According to r2SCAN+rVV10, MgRu3Sb3 (P21/c, monoclinic) has a density of 8.75 g/cm³, an energy above competing phases of 109 meV/atom, a cohesive energy of 4.49 eV/atom and a states at Fermi level of 0.65 per eV per atom.